Cl on O's site in amorphous In-Ga-Zn oxide (In:Ga:Zn = 2:1:1), charge +1, as a chloride ion, with Cl bonded to In at 2.46 Å, In at 2.49 Å | DFT (r2SCAN) (remark: a learned potential made the glass) | harmonic wavenumber of the highest localised defect vibration (host immobilised) 355 cm^-1 | Bader charge on that Cl atom -0.66 e